Calculated properties

[PET-MAD-S 1.6 (machine-learned potential)] WRuC (R3m): bulk modulus = 324 GPa